Simulation summary

formula, symmetry, method, volume [Å³/atom]
RhZn3K2F12, C2/m, DFT-r2SCAN, 15.8
Ag3CuY4, P4/mmm, DFT-r2SCAN, 23.1